Ruddlesden-Popper SrLa2Al2O7, Sr(La) defect by r2SCAN with HSE06 band edges (remark: further charges may be stable) -> emission FWHM at 300 K for electron capture in charge state 0 0.60 eV